- W-decorated Σ3(112)/[1-10] STGB in fcc-Ir, substitutional at Ir site, 1.38 solute atoms/nm²: PBEsol+SOC + Landauer transport (remark: the same calculation in r2SCAN missed its lab check on pure metals' clean boundaries; the solute hardly binds there; the solute's site lies off the boundary plane; may not be converged) specific resistance added to the clean boundary's 0.062 fΩ m², specific resistance 0.664 fΩ m², mean electron reflection probability 55.8 %, Landauer conductance per area 0.8403 ×10¹⁵ S/m²
- substitutional Ti on Ni sites at the Σ3 (111)[1-10] STGB in CsCl-structured NiAl, 1.76 solute atoms/nm²: LAK + Landauer transport (remark: the same calculation in r2SCAN missed its lab check on pure metals' clean boundaries; may not be converged) specific resistance added to the clean boundary's 0.532 fΩ m², specific resistance 1.25 fΩ m², mean electron reflection probability 57.4 %, Landauer conductance per area 0.4593 ×10¹⁵ S/m²